Compound & Space group & System & Functional & Mean distance to the nearest neighbour [Å] & Distance between the film's outermost nuclei [Å] & Shortest distance between two atoms [Å] \\
\hline
intermetallic Y$_{4}$Ag & I4/mmm & (101)-oriented surface, 3.5 Å film & r2SCAN meta-GGA & 3.292 & 2.647 & 3.247 \\
intermetallic FeIr$_{2}$ & P$\bar{3}$m1 & (11$\bar{2}$0)-oriented surface, 6.7 Å film & r2SCAN meta-GGA & 2.540 & 5.251 & 2.506 \\